formula  symmetry  system  method  remark  result
polar orthorhombic (Pca21) ZrO2 with In on 12.5% of the cation sites and Nb on 12.5% of the cation sites  -  stress-free, one quasi-random Zr24In4Nb4O64 cell  LDA  -  average low-frequency dielectric constant at constant strain 25.8; static k value along the long a-axis at fixed strain 22.5; strain-clamped static dielectric constant εbb 28.0; polar-axis (c) static dielectric constant, strain-clamped 26.9
free pair of neutral cadmium and tin atoms  -  ΔE = E_pair − ΣE_atom, lowest electronic state identified  scalar-relativistic PBE0  not checked against measurements  interaction energy at a separation of 1.4 Å 49.01 eV; interaction energy at a separation of 1.5 Å 31.96 eV; interaction energy at a separation of 1.6 Å 20.89 eV; interaction energy at a separation of 1.8 Å 8.798 eV; interaction energy at a separation of 2 Å 3.386 eV; interaction energy at a separation of 2.2 Å 0.929 eV
amorphous HfO2 with 6.7 OH/nm²  -  reaction OH* + tBuCOOH → O2CtBu* + H2O (tBuCOOH = pivalic acid), 1.19 nm² surface unit cell, gas-phase pressure of 10 Pa  transition-state theory on ωB97M-V//r²SCAN+rVV10  r2SCAN+rVV10 missed its lab check on sticking probabilities; an upper limit; no saddle was found; one patch of a glass that a learned potential made; with estimated vibrations  log10 of the reactive sticking probability at 250 °C 0.0
carbon interstitial impurity at the Σ75 asymmetric boundary in bcc tungsten ((3 -4 0)/(2 -11 10), 52.2° misorientation)  -  site ranked 96 of 135 by stability with a machine-learned interatomic potential (1 = most stable), 0.66 solute atoms/nm²  PBEsol + Landauer transport  the same calculation in r2SCAN missed its lab check on pure metals' clean boundaries  increase in resistance-area product over the clean boundary 0.017 fΩ m²; area-specific resistance 1.49 fΩ m²; R̄ (incident from (3 -4 0) grain) 56.9 %; R̄ (incident from (2 -11 10) grain) 57.5 %; specific Landauer conductance (per unit area) 0.3827 ×10¹⁵ S/m²
α-germanium  -  F-P pair (F_i–P_Ge), lowest-energy structure taken separately for each charge  DD-r²SCAN  -  relaxation volume in charge state 0 3.5 Å^3; slope of the defect formation energy versus biaxial strain in the (001) plane (tensile positive) for charge state 0 -21 meV/%; minimum ∂E_form/∂ε over orientations, uniaxial tension along [110] with lateral relaxation, charge state 0 -13 meV/%; rate of change of the formation energy with uniaxial-stress tensile strain along [110], q = 0, highest value over orientations -7 meV/%
O-vacancy defect near the interface of an amorphous Al2O3 film on amorphous In3GaZn2O8  -  at a depth of 3.9 Å in amorphous In3GaZn2O8 from interface 1, with 1 Ga, 2 In and 1 Zn nearest neighbors  TASK  one site in one model; a metastable level in HSE06; the glass itself may hold the carrier; not converged with the cell's size; a charge may be bound only by the small cell; the same calculation in HSE06 missed its lab check  Fermi level above the amorphous In3GaZn2O8 VBM at which charge states +1 and 0 have equal formation energy 1.40 eV
wurtzite AlN alloyed with Sc at 41.7% of the cation sites  -  zero stress, one Al28Sc20N48 special quasirandom structure (SQS), single-domain  LDA  uncertain, as one strain is very soft; functionals disagree widely  d33 piezoelectric coefficient 96.4 pm/V
clean copper (111) surface  -  H2 adsorbed on a full inhibitor layer of pyrrole (bound by pyrrole → C4H4N* + ½ H2; 4.0 per nm²), supercell area of 1.48 nm²  r²SCAN+rVV10  -  nearest-neighbour distance from the molecule's H to surface N 2.85 Å; Q_Bader(adsorbate) 0.00 e
[Zr(CO3)(OH)2(H2O)3] in water  -  pentagonal bipyramidal, singlet, ligand bound by 2 O; ligand, in any protonation state: carbonate  B3LYP-D4/C-PCM with no outer waters  -  minimum Zr–O_ligand bond length 2.179 Å; longest bond length from Zr to the ligand's O 2.185 Å; length of the shortest Zr–OH bond 1.987 Å; d_max(Zr–OH) 2.022 Å; shortest Zr–OH2 bond length 2.327 Å; greatest zirconium–oxygen bond length to an aqua ligand 2.335 Å
CH4 on fluorinated monoclinic ZrO2(-111) with 18.0 F/nm²  -  adsorbed as the whole molecule, 0.75 per square nanometre  HSE06-D3//r²SCAN+rVV10  not checked against measurements; the surface is metastable, as it has a lower form  E_ads (negative for stable adsorption) -0.20 eV
amorphous indium gallium zinc oxide with an atomic ratio of In:Ga:Zn = 4:2:3  -  Zn atom (neighbours O at 1.90, 1.97, 2.04 and 2.15 Å; H at 1.72 Å; nearest metal Zn at 2.76 Å; 1.72 Å from the defect) at interstitial H (charge 0; as H on metal; nearest metals Zn at 1.7 Å, In at 2.4 Å, Zn at 3.0 Å, In at 3.2 Å and Zn at 3.2 Å)  HSE06 on r²SCAN geometries  a learned potential made the glass; the structure isn't a minimum in HSE06; the isotropic part lacks core polarization; this form is never the stable one in HSE06  a_iso(⁶⁷Zn) -80.0 MHz; ⁶⁷Zn HFC tensor principal value of least magnitude -61.0 MHz; zinc-67 principal hyperfine parameter A of intermediate magnitude -79.0 MHz; principal ⁶⁷Zn hyperfine coupling constant of largest magnitude -100 MHz
a-InGaZnO4 at a low density of 5.53 g/cm³  -  O atom (bonded to 3 In and 1 Zn; 3.19 Å from the defect) at interstitial H (charge -1; as a hydroxyl; nearest metals Zn at 2.4 Å, In at 2.5 Å, In at 2.5 Å, In at 2.6 Å and Ga at 2.9 Å)  r2SCAN  not checked against measurements; a learned potential made the glass; it may ionize in a larger cell; metals trap two of the electrons, and in HSE06 such forms are almost never as stable as charge +1; without the cell's charged background, about 0.2 eV higher per unit of positive charge; with the core hole its sign may differ  initial-state ΔBE(O 1s) vs. the O mean in the defect-free film 0.11 eV; initial-state chemical shift of the O 1s XPS binding energy from the same atom's defect-free value 0.02 eV
an O vacancy in amorphous In-Ga-Zn oxide (In:Ga:Zn = 4:1:1)  -  mean over sites  HSE06 (relaxed in HSE06)  a learned potential made the glass; not checked against measurements; the RPA puts such levels lower in energy; leaves out sites that trap nothing, so probably too deep for the whole film; some of its traps are shallow in r2SCAN, and may ionise in a larger cell  trap depth Ec − Et (0/2+) -0.35 eV; Ec − E(+2/0), both charge states taken after any downhill hop -0.58 eV; E_CBM − E(+2/0) with both charge states at the same site -0.17 eV
the reaction SiH2Cl* → SiHCl* + H* on Ir(111)  -  -  rev-vdW-DF2  this method missed its lab check; the saddle is mainly another motion than the bond's breaking  activation energy from the adsorbed reactant 0.07 eV
pristine (100) surface of TiN  -  reaction MoO2Cl2 → MoO2Cl* + Cl* at a full inhibitor layer of CF3COOH (bound by CF3COOH → C2O2F3* + ½ H2; 5.6 per nm²), 1.78 nm² surface unit cell, gas-phase pressure of 10 Pa  transition-state theory on optB88-vdW//r²SCAN+rVV10  not checked against measurements; a higher saddle may lie on the way; its electronic state is in doubt; the product can fall back, so it assumes a further step that takes 1 s; with estimated vibrations  common logarithm of the net per-site reaction rate in s⁻¹ at 250 °C, competition from other reactions ignored -39.5; common logarithm of the net per-site reaction rate in s⁻¹ at 400 °C, competition from other reactions ignored -33.9; common logarithm of the net per-site reaction rate in s⁻¹ at 550 °C, competition from other reactions ignored -30.3
ordered Hf0.5Zr0.5O2  #4  N atom occupying an O lattice site (NO), chemically ordered alloy, host site 2a with 2 Zr/1 Hf/1 O coordination, d_avg = 2.21 Å  HSE06  -  closest nitrogen–oxygen distance, charge state +5 1.26 Å; N off-site displacement, q = +5 1.90 Å; closest nitrogen–oxygen distance, charge state +4 1.33 Å; N off-site displacement, q = +4 1.57 Å; closest nitrogen–oxygen distance, charge state +3 1.42 Å; N off-site displacement, q = +3 1.46 Å